We ran DFT-PBE on a (11-20) film of MgAl (about 9 Å thick ({110} on the underlying cubic axes), with Pb for the outermost Mg) (remark: doubtful) and found that its density of states within about 0.2 eV of the Fermi energy is 0.415 states/eV per atom. When CrB-type CaSi is calculated with revPBE, the density of states within about 0.2 eV of the Fermi energy is 0.444 states/eV per atom. We ran revPBE on a TiVGe₂Si₂(100) slab (space group C2) (6.3 Å film) and found that its density of states within about 0.2 eV of the Fermi energy is 0.679 states/eV per atom. We ran DFT-PBEsol on an ordered Hf₀.₂₅Zr₀.₇₅N(100) slab (space group Imm2) (6.3 Å film) and found that its density of states within about 0.2 eV of the Fermi energy is 0.632 states/eV per atom. We ran PBE+D3(BJ) on a 2D sheet of MoPBr (space group R3m) (2 layers) and found that its density of states within about 0.2 eV of the Fermi energy is 0.536 states/eV per atom. We ran DFT-PBEsol on the (010) surface of SnSi2CGe2 (space group Imm2) (5.8 Å film) and found that its density of states within about 0.2 eV of the Fermi energy is 0.348 states/eV per atom. We ran DFT-PBE on a Mg₂PtSi(101̄0) slab (space group P6₃/mmc) (3.7 Å film) (remark: doubtful) and found that its density of states within about 0.2 eV of the Fermi energy is 0.460 states/eV per atom. We ran DFT-PBE on TaCo₂Ag (space group Fm3̄m) (remark: doubtful) and found that its density of states within about 0.2 eV of the Fermi energy is 0.407 states/eV per atom. When HfSeTe (space group P3m1) is calculated with DFT-r2SCAN, the density of states within about 0.2 eV of the Fermi energy is 0.144 states/eV per atom. When a slab cut parallel to the (100) plane of ordered Zr₀.₅Ti₀.₅Si (about 7 Å thick (on the ordered crystal's own axes)) is calculated with RPBE (remark: doubtful: the average over energy may be far from the value at the Fermi level itself, and can even change the other way), the density of states within about 0.2 eV of the Fermi energy is 0.589 states/eV per atom. We ran DFT-PBE on a NiFe(001) slab (space group P2/m) (22.6 Å film) and found that its density of states within about 0.2 eV of the Fermi energy is 0.870 states/eV per atom, its degree of spin polarisation around EF is -62.46 % and its maximum local spin moment is 2.810 μ_B. We ran DFT (LDA) on a L10 FePt(110) slab (space group P4/mmm) (5.7 Å film) and found that its density of states within about 0.2 eV of the Fermi energy is 1.109 states/eV per atom and its maximum local spin moment is 3.034 μ_B.